Q: What does DFT (PBEsol) give for Mo4InGeC2 [P-6m2]?
A: The mean atomic volume is 13.7 Å³ per atom.

Task: estimate the DFT (PBEsol) result for TiVGe [I4/mmm] (remark: without LO-TO splitting).
Answer: highest phonon wavenumber at q = 0 (without LO–TO splitting) 326 cm-1